PBEsol gives neutral Fe on the Cu site (10-fold site) in tetragonal FeCuSe₂ (space group P4̄2m) (pure-element reservoirs, 32-atom supercell) a formation energy E_f of -0.22 eV.

r2SCAN predicts that a neutral O vacancy (site 8 of 8) in ZrTi3O8 (space group Pm) (24-atom cell, from the pure elements) has a formation energy E_f of 5.53 eV.

MACE-MPA-0 (machine-learned potential) gives neutral Cd on the Ga site in rhombohedral Ga₃InCd₂O₈ (space group R3̄m) (pure-element reservoirs, 28-atom supercell) a formation energy E_f of 3.43 eV.

PBE gives a neutral Te vacancy (next to 1 Cd and 3 Zn) in CdZnTe2 (space group P3m1) (36-atom cell, from the pure elements) a formation energy E_f of 2.58 eV.

r2SCAN gives a neutral Si-on-Ge antisite in Sn2GeSi5 (space group R3m) (32-atom cell, from the pure elements) a formation energy E_f of 0.06 eV.

r2SCAN predicts that a neutral Ti monovacancy in C54 TiGe₂ (space group Fddd) (supercell of 36 atoms, under germanium-rich conditions) has a formation energy E_f of 2.08 eV.

vdW-DF-cx gives a neutral H interstitial in WMoSe4 (space group P-6m2) (24-atom cell, from the pure elements) (remark: doubtful: it includes the strain energy of another functional's geometry) a formation energy E_f of 0.93 eV.

PBEsol predicts that a neutral Sb interstitial in orthorhombic Al₃GaSb₂As₂ (space group Amm2) (pure-element reservoirs, 32-atom supercell) has a formation energy E_f of 3.05 eV.

PBEsol gives a neutral Fe interstitial in tetragonal FeLaSi (space group P4/nmm) (pure-element reservoirs, 24-atom supercell) a formation energy E_f of 1.67 eV.

PBEsol predicts that a neutral Pt monovacancy (site 1 of 2) in hexagonal Pt₆RhIr (space group P6̄m2) (pure-element reservoirs, 24-atom supercell) has a formation energy E_f of 1.04 eV.

r2SCAN+rVV10 gives neutral Al on the Mo site in A15 AlMo₃ (supercell of 32 atoms, under aluminum-rich conditions) (remark: doubtful: it includes the strain energy of another functional's geometry) a formation energy E_f of 0.52 eV.

AM05 gives a neutral Si monovacancy (site 1 of 2) in monoclinic SnGe₃Si₂N₈ (space group Pm) (pure-element reservoirs, 28-atom supercell) (remark: doubtful: it includes the strain energy of another functional's geometry) a formation energy E_f of 11.40 eV.